DFT results

crystal; symmetry; case; functional; result
CaZnTi2O6; R3; -; DD-r2SCANH with spin-orbit coupling; offset of the lowest direct gap above the band gap computed with DD-r²SCANH 0.07 eV
RbP2N3F2; Fdd2, No. 43; temperature: 300; Boltzmann equation in PET-MAD, on a structure that the potential relaxed and DFT didn't; "relative weight of the Wigner coherence term in κ_lat at room temperature (BTE with an ML interatomic potential) 15 %; relative contribution of four-phonon processes to the scattering of heat-carrying modes at room temperature, from the Boltzmann transport equation with a machine-learned potential 15 %; thermal-conductivity-weighted median phonon mean free path at room temperature from the BTE with a machine-learning interatomic potential 4.5 nm"
Y8B9F8; Amm2, No. 38; -; r2SCAN+rVV10; magnetic moment 0.00 μB/atom
rubidium iodate; R3m, No. 160; -; r2SCAN; "max. k_t² 29.2 %; piezoelectric charge coefficient d33 along the direction of its maximum 24.6 pC/N; maximum longitudinal piezoelectric stress coefficient 1.07 C m⁻²; g33,max 296.1 mV m/N; hydrostatic piezoelectric coefficient dh 26.4 pC/N; maximum shear piezoelectric coefficient 38.8 pC/N"
NaCa2ReO6; R-3, No. 148; -; r2SCAN; "highest zone-centre vibrational wavenumber excluding the longitudinal-optical (LO) shift 837 cm⁻¹; position of the strongest Raman peak between 700 and 1400 cm⁻¹ 837 cm⁻¹; absolute Raman efficiency of the dominant line in the 700–1400 cm⁻¹ window 594.1 10⁻⁹ per cm and steradian; differential Raman cross-section per unit volume summed over all non-LO lines between 700 and 1400 cm⁻¹ 594.1 10⁻⁹ per cm and steradian; fraction of the full spectrum's integrated Raman intensity due to the strongest line from 700 to 1400 cm⁻¹ 40 %"
LiSc2Ir; P4/mmm, No. 123; -; r2SCAN; atomic volume 17.4 A^3/atom
LaTi2O5F; Cm; -; PBEsol; magnetic moment 0.00 μB/atom
ScZr2O5Br; Pmn21, No. 31; -; r2SCAN+D4; "lowest zone-centre optical mode frequency 39 cm⁻¹; maximum phonon frequency ω_max at Γ (with NAC) 726 cm⁻¹; minimum eigenvalue of the static dielectric tensor 8.29"